Computed values

## NbRu5NiAl5 [I-4m2]
r2SCAN results
density of states within about 0.4 eV of the Fermi level: 0.424 states/eV per atom
shear modulus (Hill average): 118.7 GPa
Young's modulus (Hill average): 301.5 GPa
elastic constant C11: 378.9 GPa
elastic constant C12: 128.6 GPa
elastic constant C13: 146.2 GPa